Simulation summary

Compound  Space group  System  Method  Remark  Result
gaseous Fe(CO)4(PH3)  -  name: tetracarbonyl(phosphine)iron  ωB97M-V without VV10//ωB97X-D3(BJ)  -  total dipole moment 3.19 D
amorphous In-Ga-Zn oxide (In:Ga:Zn = 2:1:2)  -  14 Ga atoms, defect-free, quenched sample 3  r2SCAN  such values missed their lab check; a learned potential made the glass  average absolute nuclear quadrupole coupling constant C_Q of ⁷¹Ga across all sites 15.9 MHz; mean absolute ⁷¹Ga C_Q of the 10 GaO4 sites 17.7 MHz; mean absolute ⁷¹Ga C_Q of the 4 GaO5 sites 11.6 MHz
SrF2(111)  -  reaction Sr(CH3)2* → Sr vacancy + Sr(CH3)2(g) at a top Sr atom (originally bonded to 7 F), 1.29 nm² slab cell  HSE06-D3(BJ)//r2SCAN+rVV10  not checked against measurements  energy required for desorption of the etch product 5.92 eV
N(CH3)2 on Al-terminated gamma-TiAl(110)  -  -  rev-vdW-DF2  -  nearest-neighbour N_ads–Al_surf distance 2.02 Å; d(C–H) in the adsorbate 1.10 Å; d(C–N) in the adsorbate 1.48 Å
amorphous HfO2 surface with an OH density of 6.7 nm⁻²  -  tetrakis(dimethylamido)hafnium adsorbed on a full inhibitor layer of methanesulfonic acid (bound by MeSO3H + OH* → CH3SO3* + H2O; 4.2 per nm²), 1.19 nm² slab cell, gas phase at 10 Pa  transition-state theory on r2SCAN+rVV10  not checked against measurements; one patch of a glass that a learned potential made; with estimated vibrations  log10(equilibrium coverage) of the molecularly adsorbed species at 250 °C, as a fraction of sites and with reactions neglected -13.6
low-density amorphous structure of InGaZnO4 at 4.75 grams per cubic centimetre  -  Ga atom (bonded to 4 O; 3.81 Å from the defect) at an O vacancy (charge 0; the missing O was bonded to 1 In and 1 Ga; nearest metals In at 1.6 Å, Ga at 1.6 Å, In at 3.2 Å, Zn at 3.6 Å and Ga at 3.8 Å)  r2SCAN  such values missed their lab check; a learned potential made the glass  ⁷¹Ga quadrupolar coupling constant C_Q 19.9 MHz; EFG tensor asymmetry 0.82
*SiCl2I2 → *SiClI2 + *Cl on C54-TiSi2(111) (Si-terminated)  -  -  harmonic transition-state theory on rev-vdW-DF2  this method missed its lab check on barriers  log10 of the forward rate coefficient in s⁻¹ at 200 °C 5.0; log10 of the forward rate coefficient in s⁻¹ at 300 °C 6.3; log10 of the forward rate coefficient in s⁻¹ at 400 °C 7.2; lg(k_rev/s⁻¹) at 300 °C, site-normalised, unit coverages -2.1; log₁₀ of the surface reaction probability per collision from the gas phase at 300 °C -5.9
gaseous SiF⁻  -  triplet, anion of: fluorosilylidyne radical  PBE0-D3(BJ)//ωB97X-D3(BJ)  the singlet is spin-contaminated, so the true gap is probably about twice this  ΔE(triplet → singlet) excluding zero-point energy 0.20 eV
Al3Ti  I4/mmm  Co on Ti's site, D022 structure  PBEsol  it's magnetic in only some functionals  μ_Co of the defect atom (local, > 0 if aligned with the cell moment) 0.00 Bohr magnetons
Si-I  -  Si interstitial (Si(i)), q = +2  r2SCAN  such values missed their lab check; one k-point can split like atoms by about 0.3 eV; the frozen core may make Si's shifts 10 to 20% too large  Si 2p initial-state CLS (binding-energy scale, perfect-crystal reference) of one atom at a distance of 0.0 Å from the defect centre 2.02 eV; initial-state Si 2p BE shift vs. the perfect crystal (avg. of 4 atoms, 2.5 Å from defect center) 1.14 eV; initial-state Si 2p BE shift vs. the perfect crystal (avg. of 6 atoms, 2.8 Å from defect center) 0.98 eV; initial-state Si 2p BE shift vs. the perfect crystal (avg. of 5 atoms, 4.5 Å from defect center) 0.55 eV
gaseous MnCl(CO)  -  name: carbonylchloromanganese  ωB97M-V//ωB97X-D3(BJ)  not checked against measurements; spin-contaminated; the ion may have a lower form  adiabatic electron affinity E_ea 1.09 eV; anion vertical detachment energy 1.43 eV
amorphous MoO3 with 4.1 OH per nm² (a model of molybdenum's native oxide)  -  reaction [C6H5N]H* + Hf(NMe2)4 → [C6H5N]Hf(NMe2)3* + HNMe2 (Hf(NMe2)4 = tetrakis(dimethylamido)hafnium) at a full inhibitor layer of aniline (bound by aniline + OH* → C6H6N* + H2O; 2.7 per nm²), less one molecule per cell,, 1.46 nm² cell  HSE06-D3(BJ)//r2SCAN+rVV10  not checked against measurements; a higher saddle may lie on the way; a structure isn't fully relaxed; from a constrained structure, not a true saddle; its electronic state is in doubt; one patch of a glass that a learned potential made  E_TS relative to the separated reactants -0.78 eV; barrier height measured from the adsorbed state 1.14 eV
Cl-decorated Σ7(321)/[-111] STGB in bcc-Mo  -  interstitial impurity, 5.38 impurity atoms per nm²  LAK + Landauer transport  the same calculation in r2SCAN missed its lab check on pure metals' clean boundaries; the solute changed the boundary's structure; may not be converged  RA_doped − RA_clean 0.391 fΩ m²; Sharvin-corrected specific resistance 1.19 fΩ m²; mean reflection coefficient for electrons 57.8 %; areal Landauer conductance 0.4841 ×10¹⁵ S/m²
NH2N(ads) → NHN(ads) + H(ads) on the Ru(10-11) surface  -  -  RPBE//rev-vdW-DF2  -  forward barrier E_a,fwd, referenced to the adsorbed reactant 0.89 eV
V  Im-3m  -  r2SCAN + spin-orbit coupling  not checked against measurements  ρ₀λ figure of merit in the constant-mean-free-path approximation 3.52 ×10⁻¹⁶ Ω m²
free-standing monolayer h-BN with a six-atom hole (one ring) whose 6 rim atoms each carry one H  -  laterally periodic 72-atom layer  r2SCAN+rVV10  -  ε_HOMO relative to E_vac -6.09 eV; lowest unoccupied eigenvalue aligned to the vacuum level -1.19 eV